First-principles data

According to DFT-r2SCAN, PuNi3-type YNi₃ has an electrons per atom (filled shells, Y 4d) of 2.3, a band centre from the Fermi level (filled shells, Y 4d) of -2.67 eV, an electrons per atom (filled shells, Ni 3d) of 8.8 and a band centre from the Fermi level (filled shells, Ni 3d) of -1.98 eV.

According to DFT-r2SCAN, orthorhombic PbB₄O₇ (space group Pmn2₁, no. 31) has an electrons per atom (filled shells, O 2p) of 4.9 and a band centre from the valence band top (filled shells, O 2p) of -4.06 eV.

At the DFT-r2SCAN level, hexagonal ErCuSn (space group P6₃/mmc, no. 194) shows an electrons per atom (filled shells, Sn 5p) of 3.4 and a band centre from the Fermi level (filled shells, Sn 5p) of -2.71 eV.

According to r²SCAN+U, triclinic KMnPO₄ (space group P1̄, no. 2) has an electrons per atom (filled shells, O 2p) of 5.1 and a band centre from the valence band top (filled shells, O 2p) of -3.60 eV.

At the r²SCAN+rVV10 level, tetragonal Tl₃Re₂OBr₁₀ (space group I4/mmm, no. 139) shows an electrons per atom (filled shells, Tl 6s) of 2.0, a band centre from the valence band top (filled shells, Tl 6s) of -4.17 eV, an electrons per atom (filled shells, Tl 6p) of 0.6, a band centre from the valence band top (filled shells, Tl 6p) of -2.89 eV, an electrons per atom (filled shells, Re 5d) of 5.0 and a band centre from the valence band top (filled shells, Re 5d) of -3.42 eV.

At the r²SCAN+rVV10 level, Sr4Sn2Bi5 (space group P2/m) shows an electrons per atom (filled shells, Bi 6p) of 3.8 and a band centre from the Fermi level (filled shells, Bi 6p) of -2.25 eV.

At the r²SCAN+rVV10 level, orthorhombic RbTl₂NbO₄ (space group Pmn2₁, no. 31) shows an electrons per atom (filled shells, Rb 4p) of 5.9, a band centre from the valence band top (filled shells, Rb 4p) of -9.83 eV, an electrons per atom (filled shells, Tl 6s) of 1.7, a band centre from the valence band top (filled shells, Tl 6s) of -3.75 eV, an electrons per atom (filled shells, Tl 6p) of 0.7 and a band centre from the valence band top (filled shells, Tl 6p) of -2.79 eV.

According to r²SCAN+rVV10, triclinic C₁₂H₁₃ClN₂OS (space group P1̄, no. 2) has an electrons per atom (filled shells, N 2p) of 3.5, a band centre from the valence band top (filled shells, N 2p) of -5.81 eV, an electrons per atom (filled shells, S 3p) of 4.4, a band centre from the valence band top (filled shells, S 3p) of -1.10 eV, an electrons per atom (filled shells, Cl 3p) of 5.1 and a band centre from the valence band top (filled shells, Cl 3p) of -3.35 eV.

At the DFT-r2SCAN level, SrPtAuIn (space group R3m) shows an electrons per atom (filled shells, Pt 5d) of 9.3, a band centre from the Fermi level (filled shells, Pt 5d) of -2.90 eV, an electrons per atom (filled shells, Au 5d) of 9.7, a band centre from the Fermi level (filled shells, Au 5d) of -4.78 eV, an electrons per atom (filled shells, In 5s) of 1.4 and a band centre from the Fermi level (filled shells, In 5s) of -6.09 eV.

At the DFT-r2SCAN level, orthorhombic Y₂Ni₃Al₉ (space group Cmcm, no. 63) shows an electrons per atom (filled shells, Y 4d) of 2.6, a band centre from the Fermi level (filled shells, Y 4d) of -2.89 eV, an electrons per atom (filled shells, Ni 3d) of 8.9, a band centre from the Fermi level (filled shells, Ni 3d) of -2.94 eV, an electrons per atom (filled shells, Al 3p) of 2.2 and a band centre from the Fermi level (filled shells, Al 3p) of -4.19 eV.

According to DFT-r2SCAN, monoclinic Ba₂Pd₆ZnGa (space group C2/m, no. 12) has an electrons per atom (filled shells, Ga 4s) of 1.3, a band centre from the Fermi level (filled shells, Ga 4s) of -6.59 eV, an electrons per atom (filled shells, Ga 4p) of 2.2 and a band centre from the Fermi level (filled shells, Ga 4p) of -2.78 eV.

At the DFT-r2SCAN level, BaSr2(BO3)2 (space group C2/m) shows an electrons per atom (filled shells, Ba 5p) of 5.9, a band centre from the valence band top (filled shells, Ba 5p) of -10.85 eV, an electrons per atom (filled shells, B 2p) of 1.1, a band centre from the valence band top (filled shells, B 2p) of -4.05 eV, an electrons per atom (filled shells, O 2p) of 5.1 and a band centre from the valence band top (filled shells, O 2p) of -2.40 eV.

According to DFT-r2SCAN, orthorhombic SrPdZn (space group Pnma, no. 62) has an electrons per atom (filled shells, Pd 4d) of 9.7, a band centre from the Fermi level (filled shells, Pd 4d) of -2.94 eV, an electrons per atom (filled shells, Zn 3d) of 10 and a band centre from the Fermi level (filled shells, Zn 3d) of -7.37 eV.

According to DFT-r2SCAN, trigonal CoGe₄ (space group P3₁21, no. 152) has an electrons per atom (filled shells, Co 3d) of 8.0, a band centre from the Fermi level (filled shells, Co 3d) of -2.13 eV, an electrons per atom (filled shells, Ge 4s) of 1.5, a band centre from the Fermi level (filled shells, Ge 4s) of -8.35 eV, an electrons per atom (filled shells, Ge 4p) of 2.6 and a band centre from the Fermi level (filled shells, Ge 4p) of -4.19 eV.

At the r²SCAN+rVV10 level, orthorhombic CsK₂Sn₂Cl₇ (space group Imm2, no. 44) shows an electrons per atom (filled shells, Cs 5p) of 6.0, a band centre from the valence band top (filled shells, Cs 5p) of -7.80 eV, an electrons per atom (filled shells, K 3p) of 6.0, a band centre from the valence band top (filled shells, K 3p) of -12.80 eV, an electrons per atom (filled shells, Sn 5s) of 1.9 and a band centre from the valence band top (filled shells, Sn 5s) of -5.08 eV.

At the DFT-r2SCAN level, Y3Ru2Rh (space group P4/mmm) shows an electrons per atom (filled shells, Y 4d) of 2.0, a band centre from the Fermi level (filled shells, Y 4d) of -1.95 eV, an electrons per atom (filled shells, Ru 4d) of 7.5, a band centre from the Fermi level (filled shells, Ru 4d) of -1.44 eV, an electrons per atom (filled shells, Rh 4d) of 8.5 and a band centre from the Fermi level (filled shells, Rh 4d) of -2.20 eV.

At the DFT-r2SCAN level, hexagonal Sc₃Ru₃SiSb₂ (space group P6̄2m, no. 189) shows an electrons per atom (filled shells, Sc 3d) of 1.9, a band centre from the Fermi level (filled shells, Sc 3d) of -2.46 eV, an electrons per atom (filled shells, Ru 4d) of 7.5, a band centre from the Fermi level (filled shells, Ru 4d) of -2.36 eV, an electrons per atom (filled shells, Si 3p) of 2.8 and a band centre from the Fermi level (filled shells, Si 3p) of -3.99 eV.

According to DFT-r2SCAN, hexagonal K₃ScSi₂O₇ (space group P6₃/mmc, no. 194) has an electrons per atom (filled shells, K 3p) of 6.0, a band centre from the valence band top (filled shells, K 3p) of -11.86 eV, an electrons per atom (filled shells, Sc 3d) of 1.2, a band centre from the valence band top (filled shells, Sc 3d) of -2.92 eV, an electrons per atom (filled shells, Si 3p) of 0.9 and a band centre from the valence band top (filled shells, Si 3p) of -3.90 eV.

At the DFT-r2SCAN level, tetragonal VPt₇ (space group I4/mmm, no. 139) shows an electrons per atom (filled shells, V 3d) of 3.7, a band centre from the Fermi level (filled shells, V 3d) of -2.39 eV, an electrons per atom (filled shells, Pt 5d) of 8.9 and a band centre from the Fermi level (filled shells, Pt 5d) of -3.66 eV.

At the r²SCAN+rVV10 level, Sr2La4As3N2 (space group I4/mmm) shows an electrons per atom (filled shells, As 4p) of 4.2, a band centre from the Fermi level (filled shells, As 4p) of -2.32 eV, an electrons per atom (filled shells, N 2p) of 4.0 and a band centre from the Fermi level (filled shells, N 2p) of -2.66 eV.

At the r²SCAN+U level, Yb₂Mn₂O₇ pyrochlore shows an electrons per atom (filled shells, O 2p) of 4.9 and a band centre from the valence band top (filled shells, O 2p) of -2.90 eV.

According to DFT-r2SCAN, orthorhombic HfCuAl (space group Imm2, no. 44) has an electrons per atom (filled shells, Hf 5d) of 3.2, a band centre from the Fermi level (filled shells, Hf 5d) of -2.11 eV, an electrons per atom (filled shells, Cu 3d) of 9.6, a band centre from the Fermi level (filled shells, Cu 3d) of -3.47 eV, an electrons per atom (filled shells, Al 3p) of 2.6 and a band centre from the Fermi level (filled shells, Al 3p) of -2.74 eV.

At the r²SCAN+rVV10 level, K4Na2SbAs (space group P-6m2) shows an electrons per atom (filled shells, As 4s) of 1.8, a band centre from the valence band top (filled shells, As 4s) of -8.68 eV, an electrons per atom (filled shells, As 4p) of 4.7 and a band centre from the valence band top (filled shells, As 4p) of -0.56 eV.

At the r²SCAN+U level, monoclinic Ca₂MnSbO₆ (space group P2₁/m, no. 11) shows an electrons per atom (filled shells, Mn 3d) of 4.9, a band centre from the valence band top (filled shells, Mn 3d) of -3.46 eV, an electrons per atom (filled shells, Sb 5s) of 0.6, a band centre from the valence band top (filled shells, Sb 5s) of -8.74 eV, an electrons per atom (filled shells, Sb 5p) of 1.1 and a band centre from the valence band top (filled shells, Sb 5p) of -5.43 eV.